First-principles data

clausthalite (lead selenide) (+1.8% shear deformation between [001] and [110]) was studied in SCAN, where its ΔE vs. the undeformed cell equals 0.530 meV atom⁻¹ and its shear stress equals 0.327 GPa.
GaAl3N3P (Cm, No. 8) (biaxial ε∥ = +3%, (010) plane) was studied in PET-MAD-S 1.6 (machine-learned potential), where its ΔE vs. the undeformed cell equals 21.55 meV atom⁻¹ and its average in-plane stress (σxx + σyy)/2 (tensile > 0) equals 8.683 GPa.
RbAg3Te2 (P-3m1, No. 164) (biaxial ε∥ = +1.6%, (0001) plane) was studied in PBEsol, where its ΔE vs. the undeformed cell equals 1.301 meV atom⁻¹ and its average in-plane stress (σxx + σyy)/2 (tensile > 0) equals 0.368 GPa.
Within PET-MAD-S 1.6 (machine-learned potential), cesium hexafluoroiodate(V) (R-3, No. 148) (biaxial ε∥ = -1%, (10-10) plane) is found to have a ΔE vs. the undeformed cell of 0.388 meV atom⁻¹ and an average in-plane stress (σxx + σyy)/2 (tensile > 0) of -0.352 GPa.
Within r2SCAN, Ba2Ga2TaNbO10 (P-1, No. 2) (biaxially strained by +2.4% in the (001) plane, cell otherwise fixed) is found to have a ΔE vs. the undeformed cell of 12.78 meV atom⁻¹ and an average in-plane stress (σxx + σyy)/2 (tensile > 0) of 5.854 GPa.
Within optB88-vdW, Al3P2As (Imm2, No. 44) (biaxial ε∥ = +1.5%, (100) plane) is found to have a ΔE vs. the undeformed cell of 4.936 meV atom⁻¹ and an average in-plane stress (σxx + σyy)/2 (tensile > 0) of 2.418 GPa.
W2Mo2S7Se (P3m1, No. 156) (biaxial ε∥ = +0.75%, (0001) plane) was studied in PET-OMAD-S+D3(BJ) (machine-learned potential), where its ΔE vs. the undeformed cell equals 1.766 meV atom⁻¹ and its average in-plane stress (σxx + σyy)/2 (tensile > 0) equals 2.225 GPa.
Nb4VCrC2N4 (Cm, No. 8) (biaxial ε∥ = -1.5%, (100) plane) was studied in PET-OMAD-S (machine-learned potential), where its ΔE vs. the undeformed cell equals 9.686 meV atom⁻¹ and its average in-plane stress (σxx + σyy)/2 (tensile > 0) equals -10.57 GPa.
Within MACE-MPA-0 (machine-learned potential), hexagonal close-packed titanium (uniaxial strain ε = -1% along [11-20]) is found to have a ΔE vs. the undeformed cell of 0.411 meV atom⁻¹ and a σ_uniaxial (tensile > 0) of -0.780 GPa.
Pt2AgAu (P2/m, No. 10) (biaxial ε∥ = +2%, (001) plane) was studied in EAM (force field), where its ΔE vs. the undeformed cell equals 9.290 meV atom⁻¹ and its average in-plane stress (σxx + σyy)/2 (tensile > 0) equals 4.508 GPa.
Within PET-MAD-S 1.6 (machine-learned potential), LaCO3F (P-62m) (+2.4% shear strain between [0001] and [11-20]) is found to have a ΔE vs. the undeformed cell of 0.745 meV atom⁻¹ and a shear stress of 0.833 GPa.
ordered In0.5Ga0.5P (P3m1, No. 156) (-2.25% strain along the [1-100] axis, no transverse cell relaxation) was studied in GFN1-xTB (tight binding), where its ΔE vs. the undeformed cell equals 4.538 meV atom⁻¹ and its σ_uniaxial (tensile > 0) equals -2.721 GPa.
In2Ga2As3Sb (P3m1) (-0.5% biaxial strain in the (0001) plane) was studied in PBEsol, where its ΔE vs. the undeformed cell equals 0.494 meV atom⁻¹ and its average in-plane stress (σxx + σyy)/2 (tensile > 0) equals -0.596 GPa.
β-beryllium oxide (uniaxial strain ε = +3% along [100]) was studied in r2SCAN, where its ΔE vs. the undeformed cell equals 5.700 meV atom⁻¹ and its σ_uniaxial (tensile > 0) equals 8.667 GPa.
Within optB88-vdW, Na2PdH6 (Fm-3m, No. 225) (uniaxial strain ε = +1% along [001]) is found to have a ΔE vs. the undeformed cell of 0.125 meV atom⁻¹ and a σ_uniaxial (tensile > 0) of 0.370 GPa.
Within r2SCAN, ZnCd4SSe4 (Imm2) (+1.5% shear strain between [100] and [010]) is found to have a ΔE vs. the undeformed cell of 0.196 meV atom⁻¹ and a shear stress of 0.156 GPa.
silicon-III (+3% strain along the [001] axis, no transverse cell relaxation) was studied in r2SCAN, where its ΔE vs. the undeformed cell equals 9.919 meV atom⁻¹ and its σ_uniaxial (tensile > 0) equals 5.697 GPa.
ZnSeF (C2, No. 5) (biaxial ε∥ = +0.8%, (001) plane) was studied in MACE-MPA-0+D3(BJ) (machine-learned potential), where its ΔE vs. the undeformed cell equals 0.423 meV atom⁻¹ and its average in-plane stress (σxx + σyy)/2 (tensile > 0) equals 0.408 GPa.
Within r2SCAN, B2NP (P-4m2, No. 115) (biaxially strained by +2% in the (001) plane, cell otherwise fixed) is found to have a ΔE vs. the undeformed cell of 11.41 meV atom⁻¹ and an average in-plane stress (σxx + σyy)/2 (tensile > 0) of 10.41 GPa.
Within r2SCAN, Ga3AlAs3Sb (R3m, No. 160) (+1.2% shear deformation between [0001] and [1-100]) is found to have a ΔE vs. the undeformed cell of 0.413 meV atom⁻¹ and a shear stress of 0.456 GPa.
Within MACE-MPA-0 (machine-learned potential), palladinite (palladium oxide) (+3% strain along the [001] axis, no transverse cell relaxation) is found to have a ΔE vs. the undeformed cell of 9.206 meV atom⁻¹ and a σ_uniaxial (tensile > 0) of 7.439 GPa.
Ba2Y2O5 (C2/m) (-3% uniaxial strain along [100]) was studied in PBEsol, where its ΔE vs. the undeformed cell equals 5.834 meV atom⁻¹ and its σ_uniaxial (tensile > 0) equals -3.668 GPa.
Within CHGNet 0.3.0 (machine-learned potential), V2MoO8 (Cmm2, No. 35) (uniaxial strain ε = +1% along [001]) is found to have a ΔE vs. the undeformed cell of 0.236 meV atom⁻¹ and a σ_uniaxial (tensile > 0) of 0.411 GPa.
Within r2SCAN+D4, Ba4SrO5 (I4/m) (+1.12% shear strain between [110] and [001]) is found to have a ΔE vs. the undeformed cell of 0.293 meV atom⁻¹ and a shear stress of 0.412 GPa.
Within PET-MAD-S 1.6+D3(BJ) (machine-learned potential), GaBNP (Pmc21) (-2.4% uniaxial strain along [100]) is found to have a ΔE vs. the undeformed cell of 6.250 meV atom⁻¹ and a σ_uniaxial (tensile > 0) of -7.229 GPa.
Within LDA, ordered SnS0.25Se0.75 (R-3m, No. 166) (uniaxial strain ε = -3.6% along [1-100]) is found to have a ΔE vs. the undeformed cell of 5.988 meV atom⁻¹ and a σ_uniaxial (tensile > 0) of -2.082 GPa.
Within PBEsol+D3, ZnAlAsSe (R3m) (-1.5% biaxial strain in the (0001) plane) is found to have a ΔE vs. the undeformed cell of 4.790 meV atom⁻¹ and an average in-plane stress (σxx + σyy)/2 (tensile > 0) of -2.348 GPa.
Within PBEsol, Ca3MgO4 (Cmmm, No. 65) (uniaxial strain ε = -1.6% along [001]) is found to have a ΔE vs. the undeformed cell of 1.991 meV atom⁻¹ and a σ_uniaxial (tensile > 0) of -3.200 GPa.
Hg4ZnSe2Te3 (Imm2) (+4.5% shear strain between [001] and [010]) was studied in rev-vdW-DF2, where its ΔE vs. the undeformed cell equals 3.627 meV atom⁻¹ and its shear stress equals 0.798 GPa.
MgWRh2 (P4/mmm, No. 123) (biaxially strained by +4.5% in the (100) plane, cell otherwise fixed) was studied in PET-OMAD-S (machine-learned potential), where its ΔE vs. the undeformed cell equals 63.57 meV atom⁻¹ and its average in-plane stress (σxx + σyy)/2 (tensile > 0) equals 13.58 GPa.
SnGeSeTe (R3m, No. 160) (biaxial ε∥ = -1.5%, (0001) plane) was studied in PET-OMAD-S (machine-learned potential), where its ΔE vs. the undeformed cell equals 1.996 meV atom⁻¹ and its average in-plane stress (σxx + σyy)/2 (tensile > 0) equals -0.815 GPa.
Ga3BP4 (P-4m2) (+2.25% biaxial strain in the (001) plane, other dimensions held) was studied in GFN1-xTB (tight binding), where its ΔE vs. the undeformed cell equals 11.08 meV atom⁻¹ and its average in-plane stress (σxx + σyy)/2 (tensile > 0) equals 3.782 GPa.